formula; space group; case; method; remark; result
beta-Si3N4; P63/m; Y on Si's site, charge 0, spin 1/2, about Cs symmetry, nucleus: N with 3 Si at 1.71 to 1.74 Å, 2.71 Å from the atom with the most spin, mean of 2 alike; DFT-HSE06; -; "¹⁴N Fermi contact hyperfine constant 0.87 MHz; ¹⁴N dipolar HFCC A_dip (A∥ = A_iso + 2A_dip) 1.77 MHz; e²Qq/h (¹⁴N) -2.24 MHz; EFG asymmetry (V_xx − V_yy)/V_zz 0.18; Voronoi atomic spin population ρ 0.027 electrons; N_s↑ − N_s↓ in the atom's PAW sphere 0.001 electrons"
gallium nitride; -; pair made of a gallium vacancy and interstitial fluorine, charge +1, spin 3/2, about C3v symmetry, nucleus: N with 3 Ga at 1.92 to 1.93 Å, with the most spin, mean of 3 alike; r2SCAN on HSE06 geometries; "a state with opposed spins is lower; the ground state is unsure; in a test radical the isotropic part was over 25% off the all-electron value"; "¹⁴N Fermi contact hyperfine constant 20.7 MHz; ¹⁴N dipolar HFCC A_dip (A∥ = A_iso + 2A_dip) 13.2 MHz"
aluminum nitride; -; pair made of boron substituting for aluminum and an aluminum vacancy, charge 0, spin 3/2, about C1 symmetry, nucleus: N with 3 Al at 1.86 to 1.88 Å, 3.76 Å from the atom with the most spin; DFT-HSE06; -; "¹⁴N Fermi contact hyperfine constant 10.3 MHz; ¹⁴N dipolar HFCC A_dip (A∥ = A_iso + 2A_dip) 10.5 MHz; e²Qq/h (¹⁴N) 4.58 MHz; EFG asymmetry (V_xx − V_yy)/V_zz 0.03; Voronoi atomic spin population ρ 0.686 electrons; N_s↑ − N_s↓ in the atom's PAW sphere 0.019 electrons"
hexagonal boron nitride; -; pair made of interstitial hydrogen and interstitial hydrogen, at the measured lattice, charge -1, spin 1/2, about C2h symmetry, nucleus: N with 3 B at 1.43 to 1.49 Å, 2.25 Å from the atom with the most spin, mean of 4 alike; DD-PBE0 on HSE06 geometries; this charge is never the stable one; "¹⁴N Fermi contact hyperfine constant 6.27 MHz; ¹⁴N dipolar HFCC A_dip (A∥ = A_iso + 2A_dip) 2.07 MHz; e²Qq/h (¹⁴N) -0.36 MHz; Voronoi atomic spin population ρ 0.036 electrons"
disilicon dinitride oxide; Cmc2_1; aluminum substituting for silicon, charge 0, spin 1/2, about C1 symmetry, nucleus: N with 2 Si at 1.68 to 1.70 Å and 1 Al at 1.81 Å, 2.89 Å from the atom with the most spin; PBEsol on HSE06 geometries; -; "¹⁴N Fermi contact hyperfine constant 5.62 MHz; ¹⁴N dipolar HFCC A_dip (A∥ = A_iso + 2A_dip) 4.64 MHz; e²Qq/h (¹⁴N) -0.93 MHz; Voronoi atomic spin population ρ 0.097 electrons"